First-principles data

## GaN, Cd–Al defect pair (Cd_{Ga}–Al_{Ga}), charge 0, spin 1/2, about Cs symmetry, nucleus: Ga with 4 N at 1.93 to 1.95 Å, 1.94 Å from the atom with the most spin, mean of 2 alike
DFT-HSE06 results
remark: the isotropic part lacks core polarization
principal ⁶⁹Ga hyperfine value (smallest in size): -90.9 MHz
principal ⁶⁹Ga hyperfine value (middle in size): -94.9 MHz
principal ⁶⁹Ga hyperfine value (largest in size): -95.3 MHz